Computed values

At the r2SCAN+rVV10 level, a top Zn atom (originally bonded to 5 F) carrying 1 OCH3 (the surface has 1 F fewer) on ZnF2(110) surface (1.65 nm^2 surface supercell) shows a Bader charge of the Zn atom of 1.48 e, a total Bader charge of the ligands of -0.60 e, an outward displacement of the Zn atom of 0.00 Å, a length of the Zn atom's shortest bond to the surface of 1.96 Å and a number of the Zn atom's remaining bonds to the surface of 4.
According to r2SCAN+rVV10, a top Zn atom (originally bonded to 3 O) carrying 2 acac (the surface has 2 H on its O atoms) on clean w-ZnO(10-10) (1.34 nm^2 surface supercell) (remark: a state may be metastable; crowded by its periodic images) has a Bader charge of the Zn atom of 1.40 e, a total Bader charge of the ligands of -1.36 e, an outward displacement of the Zn atom of 2.15 Å, a length of the Zn atom's shortest bond to the surface of 1.93 Å and a number of the Zn atom's remaining bonds to the surface of 1.